Calculated properties

Ta-for-W substitution in a freestanding 2H-phase WSe2 monolayer; dielectric-dependent range-separated hybrid r2SCAN (remark: a charge is only barely stable); most stable charge with Fermi level in mid gap: -1 e; highest stable charge: 1 e; lowest stable charge: -1 e